Simulation summary

Interstitial O in zinc-blende BP (F-43m) (neutral charge state) was studied in r²SCAN (remark: rough, as an atom is too loosely held to be harmonic), where its radial force constant of the shortest O–B pair equals 27.1 eV/Å², its radial force constant of the shortest O–P pair equals 37.1 eV/Å², its O–P stretching force constant for the 2nd nearest P atom equals 4.2 eV/Å², its O–B stretching force constant for the 2nd nearest B atom equals 4.1 eV/Å² and its O–P stretching force constant for the 3rd nearest P atom equals 4.0 eV/Å².